Simulation summary

Task: estimate the r2SCAN meta-GGA result for FeHf2Ru (P4/mmm).
Answer: interband imaginary permittivity ε″ at 3 eV 19 and interband imaginary permittivity ε″ at 5 eV 15

Q: What does r2SCAN meta-GGA give for Ba2Cu6PdPt (R-3m)?
A: The interband imaginary permittivity ε″ at 3 eV is 11 and the interband imaginary permittivity ε″ at 5 eV is 4.5.

Q: What does r2SCAN meta-GGA give for C3MgS6Ta6 (C2/m)?
A: The interband imaginary permittivity ε″ at 3 eV is 10 and the interband imaginary permittivity ε″ at 5 eV is 11.

Task: estimate the r2SCAN meta-GGA result for CaMg4 (I4/m).
Answer: interband imaginary permittivity ε″ at 0.5 eV 81, interband imaginary permittivity ε″ at 0.75 eV 95, interband imaginary permittivity ε″ at 1 eV 57, interband imaginary permittivity ε″ at 1.25 eV 35, interband imaginary permittivity ε″ at 1.5 eV 22 and interband imaginary permittivity ε″ at 2 eV 9.5